{"compound": "polar orthorhombic (Pca21) Hf0.5Zr0.5O2 with Ti on 12.5% of the cation sites", "system": "(001) film at +2% biaxial strain, one quasi-random Hf14Zr14Ti4O64 cell, uniform polarization reversal with oxygen crossing the cation planes, through Pbcm", "method": "DFT (LDA)", "remark": "the same calculation in r2SCAN+rVV10 missed its lab check; real films switch at far lower fields", "intrinsic coercive field from the path's steepest slope (forward) [MV/cm]": 13.9, "intrinsic coercive field from the path's steepest slope (backward) [MV/cm]": 14.0}
{"compound": "SiO2(101) surface (α-cristobalite) bearing 4.9 OH/nm² as single silanols", "system": "reaction O-Zr(NMe2)3* + O3 → O-Zr(NMe2)2(NMeCH2-OOOH)* (oxidant's insertion; following O-H* + Zr(NMe2)4 → O-Zr(NMe2)3* + HNMe2; the grafted Zr is bonded to one O and one OH of the surface), in-plane supercell area 1.63 nm²", "method": "rev-vdW-DF2//r²SCAN+rVV10", "remark": "not checked against measurements; an electron probably moves on adsorption; its electronic state is in doubt; the starting surface has a lower form; the surface has already gained unpaired spins", "adsorption energy before reaction (negative if bound) [eV]": -1.64}
{"compound": "Ru(0001)-(2×2)-O (hcp hollow, 1/4 ML)", "system": "band of the antisymmetric deformation of CH3 bonded to Pt (mixed with the bend of CH bonded to two C and Pt; 6 modes per cell) at the reacting site after the step Pt(MeCp)Me3 → C9H15Pt* + H* (Pt(MeCp)Me3 dissociates at a C-H bond of the ring's methyl), 1.0 nm² per periodic cell", "method": "DFT-PBEsol", "remark": "not checked against measurements; the product may have lower forms", "infrared intensity (per cell, field normal to the surface) [km/mol]": 5.0}
{"compound": "amorphous In-Ga oxide (In:Ga = 1:5)", "system": "Ga atom (bonded to 4 O at 1.81 to 1.90 Å) (the higher in coupling of 2 such), defect-free, quenched sample 3", "method": "HSE06 on r²SCAN geometries", "remark": "such values missed their lab check; a learned potential made the glass; the sign means little, as η is near 1", "quadrupole coupling C_Q of ⁷¹Ga [MHz]": -17.8}
{"compound": "cubic IrAl", "space_group": "No. 221", "system": "He_{i} migration", "method": "PBEsol + harmonic transition-state theory on rescaled r²SCAN geometries and vibrations", "remark": "not checked against measurements; the real crystal is probably full of vacancies, unlike this ideal one; most of the impurity would be trapped at vacancies, so a measured diffusivity would be lower", "log10 of the diffusivity in m²/s (100 °C)": -17.5, "log10 of the diffusivity in m²/s (400 °C)": -12.4, "log10 of the diffusivity in m²/s (800 °C)": -10.0, "activation energy of diffusion (Arrhenius slope at 400 °C) [eV]": 0.85, "log10 of the diffusion prefactor D0 in m²/s (400 °C)": -6.0}
{"compound": "amorphous Ga2O3", "system": "O atom (bonded to 3 Ga; 3.70 Å from the defect) at interstitial H (charge -1; as a hydroxyl; nearest metals Ga at 2.4 Å, Ga at 2.6 Å, Ga at 2.6 Å, Ga at 2.7 Å and Ga at 2.8 Å)", "method": "DFT-r2SCAN", "remark": "such values missed their lab check; a learned potential made the glass; metals trap two of the electrons; includes a lasting rearrangement of the glass", "quadrupole coupling C_Q of ¹⁷O [MHz]": 7.57, "field-gradient asymmetry η": 0.09}
{"compound": "Si nitride Si-N scission by H3PO4 (SiF3-N(SiH3)2 cluster, aqueous phase)", "system": "1 M etchant, 2 more waters treated explicitly, associative channel", "method": "ωB97M-V/C-PCM//B3LYP-D4", "remark": "this method missed its lab check; the change with temperature is unreliable; ωB97M-V's Si-N barriers are far below those from measured etch rates", "log10 of the Eyring rate per bond in s⁻¹ (80 °C, 1 mol/L of etchant)": 5.8, "log10 of the Eyring rate per bond in s⁻¹ (160 °C, 1 mol/L of etchant)": 5.1}
{"compound": "rutile tin dioxide", "system": "Mo_{Sn} defect, total magnetization (μB): 1 for q = +1, 2 for q = 0", "method": "HISS + one-dimensional multiphonon theory with HSE06 coupling", "remark": "other routes probably dominate; such values missed their lab check badly, and real capture can be far faster", "direct multiphonon capture cross-section at 300 K (electron capture at charge +1) [cm²]": 4.3e-20}
{"compound": "freestanding rutile-type GeO2 (P42/mnm) nanosheet with (101) faces and a thickness of 6 cation layers", "system": "after in-plane lattice relaxation, areas referred to the as-cut slab, bare surfaces", "method": "r²SCAN+rVV10", "remark": "not checked against measurements", "lower principal in-plane strain from the bulk's lattice (positive if tensile) [%]": -1.25, "higher principal in-plane strain from the bulk's lattice (positive if tensile) [%]": -1.02, "energy gained by relaxing the in-plane lattice [meV per cation]": 8.1}
{"compound": "the reaction (CH3)2NNH2* → CH3N(CH2)NH2* + H* on Mo(110) precovered with 2.9 (CH3)3CN per nm²", "system": "1.75 nm² cell", "method": "harmonic transition-state theory on r²SCAN+rVV10//rev-vdW-DF2", "remark": "the same calculation in rev-vdW-DF2 missed its lab check on clean surfaces' barriers; any barrier to entering the layer is left out; may be too fast, as any rise to the separated fragments isn't counted", "log10 of the reaction probability per collision from the gas (300 °C, if the layer doesn't block it)": -2.7}
{"compound": "aqueous conversion of [Zr(C5H8NO4)(OH)3(H2O)] (distorted octahedral, singlet, ligand bound by 2 carboxyl O, protonated at amine N) to [Zr(C5H7NO4)(OH)2(H2O)2] (pentagonal bipyramidal, singlet, ligand bound by 1 amine N and 2 carboxyl O)", "system": "balanced by liquid water; ligand, in any protonation state: L-glutamate", "method": "LC-ωPBE-D3(BJ)/SMD//B3LYP-D4 with no outer waters", "remark": "not checked against measurements", "standard Gibbs energy change at 25 °C [kJ/mol]": 6.5}
{"compound": "otherwise H-terminated Si(110)", "system": "band of the Si-H stretch of SiH bonded to three Si (the lower in wavenumber of 2 such; one mode per cell) at the reacting site after the step SiH3CH3(g) → SiH3* + CH3* (at two bonded surface atoms (bare Si and bare Si)), 1.3 nm² per periodic cell", "method": "DFT-PBEsol", "remark": "not checked against measurements; the product may have lower forms; rough, from few k-points", "infrared intensity (per cell, summed over both in-plane directions) [km/mol]": 69}
{"compound": "reaction Cl2* → 2 Cl* on Si-terminated C49-TiSi2(021) (axes a < c < b)", "method": "rev-vdW-DF2", "remark": "this method missed its lab check; no saddle, as the path falls straight to the products; a reactant or product has no intact minimum", "energy of the proposed path's top relative to the gas-phase reactant [eV]": -0.23}
{"compound": "Pt substituted for a single top-layer Si atom at the Mo/Si-terminated (110) face of the tetragonal phase of MoSi2", "method": "rev-vdW-DF2", "remark": "this method missed its lab check on pure metals", "substitution energy (Pt taken from solid Pt, Si returned to solid Si) [eV]": -0.53, "segregation energy (from the like site 4.5 Å deep, negative if this site is favored) [eV]": -2.76}
{"compound": "Cu diffusion in bulk fcc Au", "method": "RPBE", "remark": "the same calculation in r2SCAN missed its lab check", "migration barrier of the pair of substitutional Cu and a vacancy on Au sites [eV]": 0.49}
{"compound": "hydroxylated (-111) face of monoclinic-phase HfO2 bearing 2.3 terminal and 2.3 bridging OH groups per square nanometer", "system": "surface Hf atom (bonded to 6 O, and to F of the adsorbate; 1.5 Å below the adsorbate-free surface's top heavy atom) beside reacted SF4 (split into F3S (on O) and F (on Hf)), coverage = 0.76/nm2", "method": "r²SCAN on r²SCAN+rVV10 geometries", "remark": "other products may be lower", "Bader charge of Hf (ground state) [e]": 2.69, "Bader charge of Hf (with the core hole, counting its charge) [e]": 2.85}